{"formula": "SrPbS2", "sg": "P4/mmm", "xc": "DFT (PBEsol)", "remark": "doubtful", "energy of mixing from PbS and SrS in the Fm-3m structure [meV/atom]": -15.06}